Computed values

[PBEsol] trigonal TiSSe (P3m1), two-dimensional structure, 1 monolayer: DOS within ~0.2 eV of EF = 0.269 states/eV per atom
[PBE] monoclinic ordered TiSi0.5Ge0.5 (C2/m): DOS within ~0.2 eV of EF = 0.562 states/eV per atom, modulus of rigidity (Hill average) = 52.81 GPa, Hill-averaged Young's modulus = 138.5 GPa
[PBE] monoclinic MoReNi4(100) (C2/m), film thickness 7.6 Å: DOS within ~0.2 eV of EF = 1.088 states/eV per atom
[PBEsol] orthorhombic V3Si4As2(001) (C222), film thickness 12.9 Å: DOS within ~0.2 eV of EF = 0.592 states/eV per atom
[RPBE] hexagonal CoAg (P-6m2): DOS within ~0.2 eV of EF = 0.918 states/eV per atom, Fermi-surface average of vF = 3.620 10⁵ m/s, spin polarization near the Fermi level = -68.38 %, largest atomic spin magnetic moment = 1.848 μ_B, modulus of rigidity (Hill average) = 41.59 GPa, Hill-averaged Young's modulus = 111.0 GPa
[r²SCAN] cubic MnFePdSi(110) (F-43m), film thickness 4.1 Å: DOS within ~0.2 eV of EF = 0.576 states/eV per atom, spin polarization near the Fermi level = -33.77 %, largest atomic spin magnetic moment = 3.794 μ_B
[LDA] orthorhombic SrSi(100) (Cmcm), film thickness 9.4 Å: DOS within ~0.2 eV of EF = 0.670 states/eV per atom
[PBE] hcp Cu(10-11), film thickness 3.9 Å: DOS within ~0.2 eV of EF = 0.354 states/eV per atom
[PBE] cubic HgLi3 (Fm-3m): DOS within ~0.2 eV of EF = 0.421 states/eV per atom, Fermi-surface average of vF = 7.906 10⁵ m/s
[PBEsol] L10 PdAu(110), film thickness 12.0 Å (remark: doubtful): DOS within ~0.2 eV of EF = 0.710 states/eV per atom
[PBEsol] monoclinic PdNi2(001) (C2/c), film thickness 8.4 Å: DOS within ~0.2 eV of EF = 1.687 states/eV per atom, spin polarization near the Fermi level = -81.17 %, largest atomic spin magnetic moment = 0.779 μ_B
[PBE] CoPt, film, in (110) orientation,, approximately 11 Å thick, with Al on the outermost Pt sites: DOS within ~0.2 eV of EF = 1.475 states/eV per atom, largest atomic spin magnetic moment = 1.820 μ_B
[PBEsol] orthorhombic PdNiSi2(010) (Pmn2_1), film thickness 16.1 Å: DOS within ~0.2 eV of EF = 0.387 states/eV per atom
[PBEsol] hexagonal HfMoP(10-10) (P-62m), film thickness 12.0 Å (remark: doubtful: the k-mesh, or the interpolation on it, may be too coarse): DOS within ~0.2 eV of EF = 0.553 states/eV per atom
[PBE] hexagonal Ag3Cd(0001) (P6_3/mmc), film thickness 4.7 Å: DOS within ~0.2 eV of EF = 0.361 states/eV per atom
[PW91] orthorhombic PtNiGeSi(100) (Pmn2_1), film thickness 3.5 Å: DOS within ~0.2 eV of EF = 0.621 states/eV per atom
[rev-vdW-DF2] hcp Os(10-10), film thickness 9.4 Å: DOS within ~0.2 eV of EF = 0.964 states/eV per atom
[PBE] orthorhombic TiMo(100) (Cmmm), film thickness 9.4 Å: DOS within ~0.2 eV of EF = 1.271 states/eV per atom
[PBEsol] orthorhombic IrPtGeSi(100) (Pmn2_1), film thickness 5.4 Å: DOS within ~0.2 eV of EF = 0.445 states/eV per atom
[revPBE] γ-MoC(11-20), film thickness 8.8 Å: DOS within ~0.2 eV of EF = 0.463 states/eV per atom
[PBE] Rh, film, in (110) orientation,, approximately 13 Å thick, with Ni on the outermost Rh sites: DOS within ~0.2 eV of EF = 1.560 states/eV per atom, largest atomic spin magnetic moment = 0.000 μ_B
[revPBE] MnP-type PtGe (Pnma), (010) surface, 3.7 Å film (remark: doubtful): DOS within ~0.2 eV of EF = 0.321 states/eV per atom
[PBEsol] rhombohedral WMoN (R3m): DOS within ~0.2 eV of EF = 0.544 states/eV per atom, Fermi-surface average of vF = 4.070 10⁵ m/s
[PBE+D3(BJ)] CdI2-type CoO2, two-dimensional structure, 3-layer: DOS within ~0.2 eV of EF = 0.769 states/eV per atom, spin polarization near the Fermi level = -73.96 %, largest atomic spin magnetic moment = 0.738 μ_B